Calculated properties

Crystal; Space group; Theory; Remark; Mixing energy relative to PtGeTe and PtGeS in the P213 structure [meV per atom]
Pt2Ge2TeS; P2_1, #4; AM05; doubtful: it includes the strain energy of another functional's geometry; 65.84